CuInLa2Si2 (P-6m2) was studied in hybrid DFT (HSE06), where its bulk elastic modulus equals 76 GPa.
Al2ZrGe (I4/mmm) was studied in DFT (PBEsol), where its formation energy from the elements equals -0.51 eV per atom.
TaMo (Cmme) was studied in PBEsol+DMFT, where its largest long-lived d-shell local moment in the paramagnetic state equals 0.078 μ_B, its largest instantaneous d-shell magnetic moment equals 1.749 μ_B and its m*/m_band equals 1.041.
Within DFT (r2SCAN), TiTaNbC3 (P4mm) (on the lattice of VTaNbC3) is found to have a phonon resistivity ρ_ph perpendicular to c at T = 300 K of 20.64 μΩ-cm, an e-ph resistivity at 300 K (I ∥ c) of 18.39 μΩ-cm, an EPC constant λ of 0.696 and a mean free path l_e of conduction electrons at 300 K of 4.872 nm.
Within DFT (r2SCAN), M'-type TaYO4 (-1% biaxial strain parallel to (100)) is found to have an energy relative to the unstrained structure of 2.222 meV atom⁻¹ and an average of the two in-plane principal stresses (tension taken as positive) of -2.944 GPa.
Within hybrid DFT (HSE06), Al4Ni3Fe (P4/mmm) (-1.2% biaxial strain parallel to (100)) (remark: without LO-TO splitting) is found to have a maximum zone-center phonon frequency (no LO-TO splitting) of 453 cm^-1.
PtZrGe (F-43m) was studied in DFT (PBEsol) (remark: without LO-TO splitting), where its maximum zone-center phonon frequency (no LO-TO splitting) equals 213 cm^-1.
SnPb2Se3 (Immm) was studied in DFT (PBEsol) (remark: without LO-TO splitting), where its maximum zone-center phonon frequency (no LO-TO splitting) equals 133 cm^-1.
Within r²SCAN+D3(BJ), TiCsO6I (P312) ((0001) biaxial strain, ε_∥ = -3%, ε_⊥ = 0) is found to have an energy relative to the unstrained structure of 23.27 meV atom⁻¹ and an average of the two in-plane principal stresses (tension taken as positive) of -7.556 GPa.
Ta5NbCN2 (P3m1) was studied in SCAN, where its V/N equals 13.4 Å3/atom.
Within HSE06@PBE, BaLiP (Cmcm) is found to have a computed band gap E_g of 1.60 eV.
Within hybrid DFT (HSE06), Zn6CuHf (P4/mmm) is found to have a C33 of 133.2 GPa, a C44 of 59.52 GPa, a Voigt-Reuss-Hill Poisson ratio ν_VRH of 0.292, a speed of sound (longitudinal, polycrystalline) of 4.276 km/s, a polycrystalline shear wave velocity of 2.317 km/s and a θ_D from the mean sound velocity of 311.1 K.
Within DFT (LDA), ordered InSe0.75S0.25 (R3m) (+1% biaxial strain parallel to (0001)) is found to have a V/N of 27.7 Å3/atom.
BiYK2S4 (P2/m) (uniaxial strain ε = +1.5% along [100]) was studied in hybrid DFT (HSE06), where its V/N equals 26.8 Å3/atom.
Within PET-OMAD-S (machine-learned potential), Nb3MoSi2Ge2 (Pmm2) (remark: doubtful: it relaxed to a cell whose proportions differ from the given one's by over 8%) is found to have a lowest ω_opt(Γ) (< 0 if imaginary) of 62.11 cm^-1.
Within DFT (r2SCAN), LaIr2 (Fd-3m) (remark: without LO-TO splitting) is found to have a maximum zone-center phonon frequency (no LO-TO splitting) of 192 cm^-1.